Calculated properties

Formula  Method  Remark  Result
cubic ZnS (100)/rhombohedral SrCeN2 (10-14) junction  r2SCAN+rVV10  -  work of separation 1.51 J/m²; shortest distance across 1.95 Å; interface dipole 2.01 eV
cubic NbO (110)/cubic YIr2 (110) junction  r2SCAN+rVV10  -  work of separation 3.96 J/m²; shortest distance across 2.21 Å; contact potential -1.86 eV
PbFCl-type NdSF (001)/palmierite-type Sr3V2O8 (0001) junction  r2SCAN+rVV10  -  work of separation 0.56 J/m²; shortest distance across 2.19 Å; interface dipole 2.36 eV
tetragonal AlInAs2 (100) [zincblende (110)]/cubic Ge (110) junction  r2SCAN+rVV10  -  work of separation 2.08 J/m²; shortest distance across 2.45 Å; interface dipole -0.22 eV
orthorhombic CaTi2O4 (001)/C15 NdPt2 (111) junction  r2SCAN+rVV10  -  work of separation 2.56 J/m²; shortest distance across 2.31 Å; contact potential -0.85 eV
cubic YSb (100)/zircon-type HfSiO4 (110) junction  r2SCAN+rVV10  this method failed a lab check: work of separation  work of separation 0.76 J/m²
cubic Mg2Ge (110)/cubic BP (110) junction  r2SCAN+rVV10  -  work of separation 1.57 J/m²; shortest distance across 2.23 Å; interface dipole -1.23 eV
α-Pt2Si (101)/tetragonal Hf2Si (211) junction  r2SCAN+rVV10  -  work of separation 3.46 J/m²; shortest distance across 2.24 Å; contact potential 0.93 eV
P-3m1 Zr5Te6(10-10) on R-3m Pt3Te4(0001)  r2SCAN+rVV10  -  work of separation 0.61 J/m²; shortest distance across 2.83 Å; contact potential -0.52 eV
cubic NbRuSb (110)/tetragonal Ga2AsP (112) [zincblende (110)] junction  r2SCAN+rVV10  -  work of separation 1.82 J/m²; shortest distance across 2.48 Å; interface dipole -0.79 eV
cubic GaN (110)/cubic K2O (110) junction  r2SCAN+rVV10  -  work of separation 1.64 J/m²; shortest distance across 1.89 Å; interface dipole 4.22 eV
tetragonal NbP (101)/hexagonal InN (10-10) junction  r2SCAN+rVV10  this method failed a lab check: work of separation  work of separation 2.18 J/m²
Im-3m Na(100) on F-43m AlP(110)  r2SCAN+rVV10  this method failed a lab check: work of separation  work of separation 0.84 J/m²
cubic TiRu (110)/β-Ta2N (10-10) junction  r2SCAN+rVV10  -  work of separation 4.24 J/m²; shortest distance across 2.17 Å; contact potential 0.41 eV
Ba(110) on Y2SiO5(001) (X2 oxyorthosilicate structure)  r2SCAN+rVV10  this method failed its lab check  work of separation 0.94 J/m²; work of adhesion (at most twice the metal's surface energy) 0.80 J/m²; contact angle 0 degrees
rock-salt KH (100)/cubic ZnSe (100) junction  r2SCAN+rVV10  -  work of separation 0.79 J/m²; shortest distance across 1.69 Å; interface dipole -2.57 eV